DFT results

When the initial uptake of tetrakis(ethylmethylamido)hafnium with no inhibitor on Ru(0001), with a full layer of H in fcc hollows versus amorphous SiO2 with 4.1 OH per nm² (precursor at 10 Pa) is calculated with transition-state theory on r2SCAN+rVV10 (no better than guessing on published processes) (remark: this method missed its lab check on sticking probabilities; first steps on ideal surfaces, not a film's selectivity; one patch of a glass that a learned potential made; the slab has a lower form; this approach missed its lab check on selectivity; uptake on H-covered Ru may be too high; uptake on SiO2 may be too high), the log10 of the uptake rate on H-covered Ru over that on SiO2 (150 °C) is -4.8, the log10 of the uptake rate on H-covered Ru over that on SiO2 (250 °C) is -5.3 and the log10 of the uptake rate on H-covered Ru over that on SiO2 (350 °C) is -5.5. When the reaction [C4H9S]* + Si2Cl6 → Cl* + [C4H9S]Si(SiCl3)Cl2 at a full inhibitor layer of butanethiol (bound by BuSH → C4H9S* + ½ H2; 6.1 per nm²) on W (110), bare (1.48 nm² cell) is calculated with r2SCAN+rVV10 (remark: not checked against measurements; an inhibitor lifts off the surface, over an unknown barrier; from a constrained structure, not a true saddle), the transition-state energy (relative to the separated reactants) is 3.18 eV and the activation barrier (from the adsorbed state) is 3.51 eV. We ran HSE06-D3(BJ)//r2SCAN+rVV10 on the reaction Mo(PhEt)(PhEt·H)* + H2 → MoH(PhEt)(PhEt·H)* + H* (with that H on an atom that held the fragment, and then MoC16H22 leaves to the gas) on a-SiO2 at 4.1 OH nm⁻² with surface-bound O-Mo(PhEt)(PhEt·H)* from the bis(ethylbenzene)molybdenum + O-H* step that moves H onto a PhEt ring (1.45 nm² cell) (remark: not checked against measurements; one patch of a glass that a learned potential made; the precursor's own reaction is doubtful; the slab has a lower form) and found that its reaction energy (from the separated reactants to the adsorbed products) is -0.29 eV, its reaction energy (from the separated reactants to the separated products) is 1.21 eV and its desorption energy of the gaseous product is 1.50 eV. We ran transition-state theory on rev-vdW-DF2//r2SCAN+rVV10 on the reaction [C2H5O]* + MoCl5 → Cl* + [C2H5O]MoCl4 at a full inhibitor layer of ethanol (bound by EtOH + OH* → C2H5O* + H2O; 3.4 per nm²), less one molecule per cell, on amorphous WO3 with 4.1 OH per nm² (a model of tungsten's native oxide) (1.46 nm² cell, gas at 10 Pa) (remark: not checked against measurements; a higher saddle may lie on the way; a lower path may exist; an unconfirmed saddle; one patch of a glass that a learned potential made; with estimated vibrations) and found that its log10 of the rate constant of the reaction from the adsorbed state in s⁻¹ (400 °C) is -0.5.